crystal; space group; case; functional; remark; result; experiment
zinc-blende BeS; F-43m; -; r2SCAN meta-GGA; -; "calculated largest spacing between adjacent energy levels near the Fermi level 3.589 eV; calculated gap between the highest occupied and lowest unoccupied levels 3.589 eV"; band gap 5.5 eV
CaMg2Sb2; P-3m1; -; DFT (PBEsol); -; calculated electronic band gap 0.70 eV; -
ordered NiGa0.5Al0.5; P4/mmm; Si(Ga) center, 12.5% Si-doped; DFT (PBE); -; DOS within ~0.4 eV of EF 0.424 states/eV per atom; -
Ni3Pd; P4/mmm; -; DFT (PBE); doubtful: the average over energy may be far from the value at the Fermi level itself, and can even change the other way; degree of spin polarisation around EF -64.81 %; -
Al2Ga(001); Immm; film thickness 13.0 Å; DFT (PBE); -; surface energy σ 0.90 J/m²; -
B4ReTh(010); Cmmm; film thickness 14.3 Å; DFT (PBEsol); -; vacuum work function 3.19 eV; -
chalcopyrite silver gallium telluride(110); -; film thickness 4.4 Å; HSE06@PBE; -; calculated smallest direct gap 2.645 eV; bulk AgGaTe2 (chalcopyrite, I-42d): band gap 1.32 eV (direct)
ordered In0.2Ga0.8P0.6As0.4(11-20); R3m; film thickness 4.0 Å; MACE-MPA-0+D3(BJ) (machine-learned potential); -; surface energy σ 0.75 J/m²; -
AlBAsSb; R3m; -; DFT (PBE); -; atomic volume 21.2 Å³ per atom; -
zirconium germanate; I41/a; -; DFT (PBEsol); -; direction-averaged optical dielectric constant 4.943; -
molybdenum ditelluride; -; 2D slab; DFT (PBEsol); -; electron affinity χ 3.74 eV; -
CGe3Si3Sn; Cm; -; BLYP; doubtful: it includes the strain energy of another functional's geometry; formation energy per atom 0.25 eV per atom; -
W6MoN7; P-6m2; -; DFT (PBE); -; DOS within ~0.4 eV of EF 0.521 states/eV per atom; -
ordered Al0.25Ga0.75P0.25Sb0.75; Pm; -; DFT (PBEsol); -; "highest Γ-point phonon frequency of the simulation cell 380.3 cm⁻¹; enthalpy of mixing ΔH_mix from the Amm2 end members Ga4PSb3 and Al4PSb3 1.780 meV/atom"; -
ZrSiS; Cmme; neutral Zr vacancy, under +1.6% of biaxial strain in the (110) plane, 24-atom cell, from the pure elements; r2SCAN meta-GGA; doubtful: it includes the strain energy of another functional's geometry; formation enthalpy 4.84 eV; -
AsIn2N; P-4m2; -; DFT (PBEsol); -; "lattice parameter along the a axis 3.900 Å; lattice constant c 5.561 Å"; -